Calculated properties

compound  space group  case  functional  remark  substitution energy [eV]
magnesium germanium phosphide  #122  Pt_Mg center, 1 in every 8 substituted  r2SCAN meta-GGA  -  1.25
beta-molybdenum digermanide  #139  Sr_Mo center, 1 in every 9 substituted  HSE06 hybrid DFT  -  4.03
ZnHgSTe  #186  As_Te center, 1 in every 8 substituted  HSE06 hybrid DFT  doubtful: it includes the strain energy of another functional's geometry  1.56
tetragonal zinc orthotitanate  -  Se_O center (next to 1 Ti and 3 Zn), 1 in every 16 substituted  DFT-LDA  doubtful: it includes the strain energy of another functional's geometry  4.09
alpha-dipotassium ditelluride  -  Sr_K center (site 1 of 2), 1 in every 18 substituted  r2SCAN meta-GGA  doubtful  -1.66
RuSeTe  P21/c  P substituting for Te, 1 in 8  r2SCAN+SOC  doubtful: it includes the strain energy of another functional's geometry  0.50
Mg₂Si₂PAs₃  #5  Se_P center, 1 in every 4 substituted  r2SCAN-L  doubtful: it includes the strain energy of another functional's geometry  0.69
In₂SbSe  #123  Bi_In center (next to 2 Sb and 4 Se), 1 in every 16 substituted  HSE06 hybrid DFT  doubtful  0.48
Ta₂Ti₂C₃  #2  Sn_Ta center, 1 in every 8 substituted  r2SCAN+SOC  doubtful: it includes the strain energy of another functional's geometry  5.25
rock-salt indium nitride  -  Bi_In center, 1 in every 16 substituted  PET-OMat-S (machine-learned potential)  -  1.30
Cu3V2O8  P21/c  Ru substituting for V, 1 in 4  SOGGA11  not the ground state; doubtful: it includes the strain energy of another functional's geometry  5.13
GdCoSi3  I4mm  Ni substituting for Si (5-fold site), 1 in 15  DFT (PBEsol)  -  0.14
BaTiO3  Amm2  As substituting for O (next to 2 Ti), 1 in 24  DFT (PBEsol)  -  8.29
tritin tetroxide  #14  Lu_Sn center (3-fold site), 1 in every 12 substituted  r2SCAN+D3(BJ)-ATM  -  -2.49
Hf3Ta2Ge3  P63/mcm  Pb substituting for Ge, 1 in 12  r2SCAN+SOC  doubtful: it includes the strain energy of another functional's geometry  2.26
FeU₂S₅  #15  As_S center (3-fold site), 1 in every 20 substituted  PET-OMat-S (machine-learned potential)  -  1.45
Ga₄CuRh₃  #12  Mn_Rh center (12-fold site), 1 in every 12 substituted  r2SCAN+rVV10  doubtful: it includes the strain energy of another functional's geometry  0.96
In₃Rh₂Sc₃  #189  Ru_Rh center, 1 in every 6 substituted  r2SCAN meta-GGA  -  1.11
Y2FeZnC  P4/mmm  Co substituting for Fe, 1 in 6  GAM  doubtful: it includes the strain energy of another functional's geometry  -0.54
B1 indium arsenide  -  Te_As center, 1 in every 16 substituted  SCAN  doubtful: it includes the strain energy of another functional's geometry  -0.46
ScInN2  Pmc21  Sn substituting for Sc, 1 in 8  HSE06 hybrid DFT  -  4.86
LaMgNO  #29  Ga_Mg center, 1 in every 8 substituted  AM05  doubtful: it includes the strain energy of another functional's geometry  1.92
Hf2TiInC  P2/m  Sc substituting for Hf, 1 in 12  HSE06 hybrid DFT  -  -0.54
bridgmanite (MgSiO3)  Pnma  Bi substituting for Mg, 1 in 8  DFT (PBEsol)  -  9.06
zirconium disilicide  #63  Mn_Si center (next to 2 Si and 6 Zr), 1 in every 36 substituted  r2SCAN meta-GGA  -  0.89
Cs₄Cl₃Br  #221  S_Br center, 1 in every 4 substituted  r2SCAN+D4  -  3.33
TaLaN₂O  #26  Ca_La center (8-fold site), 1 in every 8 substituted  MACE-MPA-0+D3(BJ) (machine-learned potential)  doubtful  1.52
monoclinic gallium(III) sulfide  #9  Na_Ga center (site 2 of 2), 1 in every 12 substituted  PET-OMat-S (machine-learned potential)  -  0.67
CaLa2Ir  R3m  Sr substituting for La (site 1 of 2), 1 in 14  optB88-vdW  doubtful: it includes the strain energy of another functional's geometry  0.47
NiAs-type aluminum arsenide  #194  Hf_Al center, 1 in every 18 substituted  OFR2  doubtful: it includes the strain energy of another functional's geometry  -1.37
Al₅CuNi₆  #12  Ga_Ni center (next to 7 Al, 1 Cu and 6 Ni), 1 in every 12 substituted  r2SCAN+rVV10  doubtful  1.23
pyrite-type zinc peroxide  -  Pd_Zn center, 1 in every 16 substituted  r2SCAN+rVV10  -  2.84